GGA-PBEsol gives a (1 0 0)-oriented surface of WTi2VO8 (Cmmm, orthorhombic) (9.8 Å thin film) (remark: not the ground state) a DOS within ~0.2 eV of E_F of 0.322 states/eV per atom, an electron spin polarization in an energy window around E_F of 49.18 % and a highest spin magnetic moment among all atomic sites of 1.561 μ_B. rev-vdW-DF2 gives a sheet of 1T-HfSe2 (P-3m1) (2 layers) an E_vac − E_CBM of 5.21 eV. HSE predicts that a (100) film of Fe2Pd8Ag (about 13 Å thick, orientation given in the ordered crystal's axes, with manganese in place of the outermost iron) has a work function Φ of 4.19 eV. GGA-PBEsol predicts that Mg6SSe5 (C2/m, monoclinic) has an average ε_∞ of 6.438 and an isotropically averaged refractive index n(λ → ∞) of 2.537. HISS predicts that La2AgF8 (C2/m, monoclinic) has a calculated band gap of 0.00 eV. GAM predicts that a (1 1 0)-oriented surface of Ag2Cu7 (Immm, orthorhombic) (8.4 Å thin film) (remark: doubtful: it includes the strain energy of another functional's geometry) has an E_surf of 1.03 J/m². HSE12s gives As substituting for O in IrO2 (Pa-3) (1 in 16) a DOS within ~0.4 eV of E_F of 0.404 states/eV per atom. GW (G0W0 from r2SCAN) predicts that a neutral Al-on-B antisite defect in AlB4N5 (I-4, tetragonal) (supercell of 30 atoms) has a calculated largest energy gap near the Fermi level of 5.350 eV and a calculated energy of the lowest unoccupied state relative to the highest occupied state of 5.350 eV.